Calculated properties

DFT (r2SCAN) predicts that a (10-10) slab of titanium aluminum nitride (Ti$_{2}$AlN) (P6$_{3}$/mmc, No. 194) (12.8 Å thin film) has a ⟨d$_{NN}$⟩ of 2.231 Å, a z$_{max}$ − z$_{min}$ of the slab's atomic positions of 11.77 Å and a shortest interatomic distance d$_{min}$ of 2.009 Å.

hybrid DFT (HSE06) predicts that Ni substituting for Zn in HfZn3Ga3 (R-3m) (8.33% Ni) has a density of electronic states g(E) within roughly 0.4 eV on either side of the Fermi level of 0.299 states/eV per atom.

DFT (r2SCAN) gives P replacing S (P$_{\mathrm{S}}$) (3-fold site) in V$_{3}$Ag$_{2}$SbS$_{6}$ (P31m, No. 157) (1-in-18 replacement) a lattice parameter along the a axis of 5.488 Å, a cell length c of 8.105 Å, an avg. dopant–NN distance (3 neighbors) of 2.345 Å and a relative change in volume per atom of 0.107 %.

N12 predicts that Zn substituting for Cd in CdHg3Se4 (I-42m) (1 in 4) has a computed occupied-unoccupied gap of 0.000 eV.

HISS predicts that Br replacing O (Br$_{\mathrm{O}}$) in rutile TiO$_{2}$ (P4$_{2}$/mnm, No. 136) (with 3.12% bromine) has a computed largest energy gap near the Fermi level of 2.945 eV, a computed occupied-unoccupied gap of 0.791 eV, a total magnetic moment per cell of 1 μ_B and a highest spin moment of any atom of 0.620 μ_B. In the lab, undoped TiO2 (rutile, P42/mnm) shows a band gap of 3.02 eV (direct).

DFT (r2SCAN) predicts that InAl$_{4}$AsSb$_{4}$ (R3m, No. 160) has a conduction-band effective mass of 0.10 m0.

DFT (PBEsol) predicts that a neutral Sb-on-Au antisite defect (Sb$_{\mathrm{Au}}$) (next to 1 Ga, 4 Sb and 1 Sn) in gold gallium tin antimonide (Au$_{4}$GaSnSb$_{2}$) (I4/mmm, No. 139) (simulation box of 32 atoms) has a density of electronic states g(E) within roughly 0.4 eV on either side of the Fermi level of 0.425 states/eV per atom.

DFT (r2SCAN) predicts that a (010) slab of Ru-Rh-Co-Al compound RuRh$_{2}$Co$_{2}$Al$_{5}$ (Cm, No. 8) (4.1 Å thin film) has a magnetic moment per atom of 0.31 Bohr magnetons per atom.

MS-PBEl gives a (110) slab of lithium cadmium antimonide (Li$_{2}$CdSb) (Fm-3m, No. 225) (4.7 Å thin film) (remark: doubtful: it includes the strain energy of another functional's geometry) a γ$_{surf}$ of 0.43 J/m².

DFT (r2SCAN) predicts that HfTiIr2Ni4Ge4 (I4mm) has a volume per atom of 13.9 Å3/atom.

DFT (PBEsol) gives the (010) surface of Ag2In (Pnma) (4.2 Å film) a computed bandgap of 0.00 eV.

MS-B86bl predicts that a neutral V-on-Zr antisite in HfZrV4 (F-43m) (24-atom cell, from the pure elements) (remark: doubtful: it includes the strain energy of another functional's geometry) has a ΔE$_{f}$ of 0.33 eV.

hybrid DFT (HSE06) predicts that a (010) slab of Ti$_{3}$VC$_{2}$N$_{2}$ (Cm, No. 8) (5.9 Å thin film) has a work function φ of 3.69 eV.

r2SCAN+rVV10 predicts that a neutral Y-on-Al antisite defect (Y$_{\mathrm{Al}}$) in Y$_{3}$PdNiCuAl$_{3}$ (P3, No. 143) (simulation box of 27 atoms) has a density of electronic states g(E) within roughly 0.4 eV on either side of the Fermi level of 0.607 states/eV per atom.

DFT (LDA) predicts that Sc3Se2S (Immm) has a density of electronic states g(E) within roughly 0.2 eV on either side of the Fermi level of 0.553 states/eV per atom.

hybrid DFT (HSE06) gives a neutral Co monovacancy (V$_{\mathrm{Co}}$) (site 2 of 2) in Co-Pt-Al compound Co$_{4}$PtAl$_{5}$ (P4/mmm, No. 123) (simulation box of 40 atoms) a density of electronic states g(E) within roughly 0.4 eV on either side of the Fermi level of 0.193 states/eV per atom.